With HSE06 ΔSCF, we obtain for a Si atom (bonded to 4 C at 1.85 to 1.93 Å; 1.8 Å from the defect's centre; 1.4 Å into the 4H-SiC from the interface at the C face (000-1) of 4H-SiC) at a C dangling bond (backed by three Si) (charge 0; spin moment 1 μB; 1.0 Å into the 4H-SiC from the interface at the C face (000-1) of 4H-SiC) in a stack of 4H-SiC with a nitrided SiO2 dielectric on its polar faces (remark: atoms' shifts narrowly missed their lab check; one small model of the interface; the mean of any spin-split line; the frozen core made Si's shifts 12% too large in test molecules) a core-level Si 2p binding-energy shift (relative to the mean line inside the 4H-SiC without the defect) of 0.23 eV.
With r²SCAN ΔSCF on HSE06 geometries, we obtain for a Si atom (bonded to 1 H at 1.47 Å and 3 Si at 2.32 to 2.33 Å; bonded to the added H; 2.1 Å into the Si from the interface) at a Si vacancy with added 4 H (charge 0; 3.4 Å into the Si from the interface) in a stack of Si(001)–SiO2 interface model 3 (remark: atoms' shifts narrowly missed their lab check; one small model of the interface; the frozen core made Si's shifts 12% too large in test molecules) a core-level Si 2p binding-energy shift (relative to the same atom without the defect) of -0.03 eV.
Calculations on a Si atom (bonded to 2 O at 1.63 Å and 2 Si at 2.32 to 2.36 Å; bonded to the added O; 1.1 Å into the Si from the interface) at a regular Si-Si bond with added O (charge 0; 0.9 Å into the Si from the interface) in a stack of Si4O5N2 on (001) silicon with PBEsol ΔSCF on HSE06 geometries (remark: atoms' shifts narrowly missed their lab check; one small model of the interface; the frozen core made Si's shifts 12% too large in test molecules) yield a core-level Si 2p binding-energy shift (relative to the same atom without the defect) of 0.53 eV, an initial-state part of the Si 2p shift (relative to the same atom without the defect) of 0.11 eV and a final-state (screening) part of the Si 2p shift (relative to the same atom without the defect) of 0.42 eV.